Simulation summary

## loss of one H atom from adsorbed SiH$_{2}$N(CH$_{3}$)$_{2}$ to the surface, forming SiHN(CH$_{3}$)$_{2}$* and H*, on Si-terminated WSi$_{2}$(112) in the tetragonal phase
r2SCAN+rVV10//rev-vdW-DF2 results
remark: the same calculation in rev-vdW-DF2 missed its lab check
activation energy (E$_{a}$) relative to the adsorbed reactant state: 0.51 eV

## hexagonal MgB$_{2}$, Fuchs–Sondheimer p = 0, no grain-boundary scattering, averaged over orientations
RPBE + a Boltzmann size-effect model results
remark: not checked against measurements; its bulk resistivity comes from a calculation that missed its lab check
resistivity of a 5 nm wide square wire at 295 K: 25.8 μΩ-cm
resistivity of a 10 nm wide square wire at 295 K: 16.4 μΩ-cm
resistivity of a 20 nm wide square wire at 295 K: 11.4 μΩ-cm
resistivity of a 50 nm wide square wire at 295 K: 8.41 μΩ-cm

## Al2Lu (Fd-3m), Cl on Lu's site
r2SCAN + defect scattering theory results
remark: not checked against measurements
residual resistivity per atomic percent in the dilute limit: 32.9 μΩ cm per at.%

## non-crystalline In–Ga–Zn oxide with [In]:[Ga]:[Zn] = 4:2:3, O atom (bonded to 2 In and 1 Zn; 2.97 Å from the defect) at an O vacancy holding one H (charge +1; as H on metal; the missing O was bonded to 2 In and 2 Zn; nearest metals Zn at 1.8 Å, Zn at 1.9 Å, In at 2.0 Å, In at 2.6 Å and In at 3.7 Å)
r2SCAN meta-GGA results
remark: such values missed their lab check; a learned potential made the glass
¹⁷O quadrupole coupling C_Q (eQV_zz/h): -5.07 MHz
η$_{Q}$: 0.75

## a-InGaZnO$_{4}$ at a low density of 4.75 g/cm³, O atom (bonded to 1 In, 1 Ga and 2 Zn at 1.91 to 2.34 Å), pristine, quenched model 6
LAK on r2SCAN geometries results
remark: such values missed their lab check; a learned potential made the glass
¹⁷O quadrupole coupling C_Q (eQV_zz/h): -2.12 MHz

## N(CH$_{3}$)$_{2}$_ads + H$_{2}$O_ads → HN(CH$_{3}$)$_{2}$_ads + OH_ads over Mo(111)
rev-vdW-DF2 results
remark: this method missed its lab check
activation barrier with respect to the separately adsorbed reactants: 0.30 eV

## two-atom system of uncharged Mo and Te in free space, lowest-energy state found, zero impact parameter, as a function of c.m. collision energy
scalar-relativistic PBE0 results
remark: not checked against measurements
distance of closest approach at 1000 eV: 0.707 angstrom
distance of closest approach at 3000 eV: 0.507 angstrom

## HfO$_{2}$ in the tetragonal P42/nmc phase with 6.25% titanium substitution on the cation sublattice, coherent with the (111) plane of the polar phase at 0% biaxial strain, in its own most stable orientation, one SQS supercell (Hf$_{30}$Ti$_{2}$O$_{64}$)
GGA-PBEsol results
remark: not checked against measurements; the tetragonal cell is distorted, and is tetragonal only on average
pseudocubic lattice parameter, shortest axis: 5.048 angstrom
intermediate-length cell edge in the pseudocubic setting: 5.055 angstrom
longest pseudocubic lattice parameter: 5.194 angstrom